| Formula | Symmetry | Case | Functional | Remark | Result |
|---|---|---|---|---|---|
| ScMoB2 | Amm2 | (010) surface, 6.5 Å film | rev-vdW-DF2 | - | calculated energy band gap 0.00 eV |
| BaCaNi4Ge2 | P-6m2 | - | DFT (PBEsol) | - | density of states within about 0.2 eV of the Fermi energy 0.675 states/eV per atom; G_H 33.26 GPa; Young's modulus E in the Hill approximation 87.40 GPa; second-order elastic constant C11 188.7 GPa; second-order elastic constant C12 74.70 GPa; second-order elastic constant C13 27.66 GPa |
| Pd2S3 | Pmmn | two-dimensional (2D) nanosheet, 1 layer | HSE06+BSE | - | electron–hole binding energy of the lowest direct excitonic state 0.697 eV |
| SnSi2As4 | P-42m | Al substituting for Sn, 1 in 4 | DFT (PBEsol) | - | density of states within about 0.4 eV of the Fermi energy 0.244 states/eV per atom |
| cinnabar-type HgO | - | substitutional lead on the mercury site, 1 in 12 | rVV10 | - | energy of substitution -1.41 eV |
| Pt2RhTi3 | P4/mmm | (101) surface, 10.9 Å film | WC | - | density of states within about 0.2 eV of the Fermi energy 1.174 states/eV per atom |
| CsBr3 | R-3m | (11-20) surface, 9.6 Å film | HISS+SOC | - | calculated energy band gap 3.34 eV |
| chalcopyrite ZnGeP2 | - | substitutional niobium on the zinc site, 1 in 8 | PET-OMat-S+D3(BJ) (machine-learned potential) | - | energy of substitution 1.77 eV |
| Y8Ca | I4/mmm | - | hybrid DFT (HSE06) | - | calculated energy band gap 0.00 eV |
| Mg2SnSiN4 | P2221 | neutral Sn vacancy, 32-atom cell | hybrid DFT (HSE06) | - | average outward displacement of the defect's nearest neighbors 0.191 Å; greatest distance moved by any host atom 0.220 Å |
| Bi2ZnSc6 | P-62m | (10-10) surface, 13.5 Å film | hybrid DFT (HSE06) | - | density of states within about 0.2 eV of the Fermi energy 0.946 states/eV per atom |
| TiSiC2 | P-4m2 | (100) surface, 4.8 Å film | hybrid DFT (HSE06) | doubtful | work function Φ 4.63 eV |